Simulation summary

Pa-3 PdAs2(100)/Pm-3m BaSnO3(100) interface; r2SCAN+rVV10 (remark: this method failed a lab check: work of separation); work of separation 1.31 J/m²
P6/mmm TaB2(0001) on P-6m2 InSe(0001); r2SCAN+rVV10 (remark: this method failed a lab check: work of separation); work of separation 1.86 J/m²
hexagonal GaAuZr (space group #187); DFT (r2SCAN); mean atomic volume 19 Å^3/atom
Pbca PdS2(001) on top of P42/mnm SnO2(100); r2SCAN+rVV10 with HSE06 band edges; band offset VBM(film) − VBM(substrate) 2.85 eV; band offset CBM(film) − CBM(substrate) 0.907 eV
monolayer ZrSe3 on TaC(100); r2SCAN+rVV10 with HSE06 band edges (remark: the sheet didn't stay whole; this method failed a lab check: a barrier's change between two contacts, against spectra); n-type Schottky barrier height 0.335 eV; p-type Schottky barrier height 0.889 eV
Pnma GaO2H(100) on top of P3221 SiO2(10-11), fit 2; r2SCAN+rVV10 with HSE06 band edges; band offset VBM(film) − VBM(substrate) -0.220 eV; band offset CBM(film) − CBM(substrate) -2.56 eV
Pm-3m TlCl(110) on top of I41/amd HfSiO4(101); r2SCAN+rVV10 with HSE06 band edges; band offset VBM(film) − VBM(substrate) 1.30 eV; band offset CBM(film) − CBM(substrate) -3.73 eV
R3m Sb2TeSe2(0001)/F-43m CdS(111)A interface; r2SCAN+rVV10; work of separation 0.372 J/m²; shortest distance across the interface 3.19 angstrom; interface dipole potential -0.603 eV
I-42d ZnGeP2(100)/Fm-3m BaSe(100) interface; r2SCAN+rVV10; work of separation 0.566 J/m²; shortest distance across the interface 2.41 angstrom; interface dipole potential 1.13 eV
Pm-3m ScPd3(110) on P-4m2 AlInP2(100) [zincblende (110)], fit 4; r2SCAN+rVV10 (remark: this method failed a lab check: work of separation); work of separation 2.45 J/m²
bilayer with SnSe2 on top of WSe2; r2SCAN+rVV10; interface binding energy 15.0 meV/Å^2; interlayer distance 3.56 angstrom; interface dipole energy 0.0468 eV
P2/c InNbO4(11-1)/C2221 BaNb2O6(001) interface; r2SCAN+rVV10; work of separation 1.49 J/m²; shortest distance across the interface 1.92 angstrom; interface dipole potential 0.562 eV
monoclinic In3AsP2 (space group #9); hybrid DFT (HSE06); theoretical band gap 1.1 eV
Fd-3m Si(100)/I4/mmm Sr2ZnN2(110) interface, fit 3; r2SCAN+rVV10; work of separation 1.78 J/m²; shortest distance across the interface 1.74 angstrom; interface dipole potential 2.34 eV
P-3m1 TiSe2(0001)/Im-3m Ta(110) interface, fit 2; r2SCAN+rVV10; work of separation 2.15 J/m²; shortest distance across the interface 2.57 angstrom; work function difference (film minus the substrate) 0.506 eV
Cmc21 Ca3Ti2O7(110) on top of P21/c TaON(100); r2SCAN+rVV10 with HSE06 band edges; band offset VBM(film) − VBM(substrate) -0.996 eV; band offset CBM(film) − CBM(substrate) -0.0412 eV
P3121 Te(10-10) on top of R-3m SrNiF6(11-20); r2SCAN+rVV10 with HSE06 band edges; band offset VBM(film) − VBM(substrate) 3.44 eV; band offset CBM(film) − CBM(substrate) 0.0124 eV
I41md TaAs(101)/I4/mmm La2O2Te(103) interface, fit 2; r2SCAN+rVV10 (remark: this method failed a lab check: work of separation); work of separation 1.08 J/m²
Mg2CdSe3 (space group Cc); derived from HSE06 and from an estimate of the branch point (r2SCAN); shifted branch-point energy relative to the conduction band minimum -0.783 eV
β-Al0.75Ga1.25O3/β-Ga2O3 on β-Al1.25In0.5Ga0.25O3(001); a dielectric-dependent hybrid + spin-orbit coupling; band offset CBM(second layer) − CBM(first layer) -0.617 eV; theoretical E_g(first layer) 5.61 eV; theoretical E_g(second layer) 4.97 eV
film of P63/mmc Zr(10-11) on F-43m InAs(110), fit 2; r2SCAN+rVV10 with HSE06 band edges (remark: this method failed a lab check: a barrier's change between two metals on one substrate); n-type Schottky barrier height -0.395 eV; p-type Schottky barrier height 0.686 eV
Im-3m Ta(110)/Cm InGa3N4(010) [wurtzite (11-20)] interface; r2SCAN+rVV10 (remark: this method failed a lab check: work of separation); work of separation 3.35 J/m²
Pnma Li3PO4(110)/P42/mnm SnO2(101) interface; r2SCAN+rVV10; work of separation 1.26 J/m²; shortest distance across the interface 1.84 angstrom; interface dipole potential -0.861 eV
Fm-3m Ag(110)/I-42d ZnSnAs2(100) interface, fit 3; r2SCAN+rVV10 (remark: this method failed a lab check: work of separation); work of separation 1.31 J/m²
PtGe/AlP(110) contact; DFT (r2SCAN); interfacial energy γ 0.638 J/m²
F-43m GaAs(110)/Fm-3m MgO(100) interface; r2SCAN+rVV10; work of separation 0.309 J/m²; shortest distance across the interface 3.00 angstrom; interface dipole potential 0.327 eV
film of Pm-3m RuAl(110) on C2/m As2Te3(001); r2SCAN+rVV10 with HSE06 band edges (remark: this method failed a lab check: a barrier's change between two metals on one substrate); n-type Schottky barrier height -0.0268 eV; p-type Schottky barrier height 0.692 eV
Pnma BaI2(100)/Fd-3m Si(100) interface; r2SCAN+rVV10; work of separation 0.749 J/m²; shortest distance across the interface 2.68 angstrom; interface dipole potential -0.525 eV
P63/mmc Cr2AlC(0001)/P-3m1 Nd2O2S(0001) interface; r2SCAN+rVV10; shortest distance across the interface 1.97 angstrom; interface dipole potential 1.93 eV
bilayer with PtTe2 on top of HfSSe; r2SCAN+rVV10 with HSE06 band edges (remark: unreliable, as it has next to no gap; this method failed a lab check: barrier for holes); band offset VBM(bottom layer) − VBM(top layer) -1.40 eV
Im-3m K(100) on P63mc ZnO(10-10); r2SCAN+rVV10 with HSE06 band edges (remark: this method failed a lab check: a barrier's change between two metals on one substrate); n-type Schottky barrier height -0.277 eV; p-type Schottky barrier height 2.80 eV
film of Fd-3m YNi2(110) on Pnma ScAlO3(100); r2SCAN+rVV10 with HSE06 band edges (remark: this method failed a lab check: a barrier's change between two metals on one substrate); n-type Schottky barrier height 1.98 eV; p-type Schottky barrier height 4.55 eV